Calculated properties

compound; symmetry; case; functional; volume [Å^3/atom]
cobalt cyanamide (CoCN2); P63/mmc; (0001)-plane biaxial strain: -3%; optB86b-vdW; 8.4
AgAu2Cu5; Cmmm; -; MS1; 13.4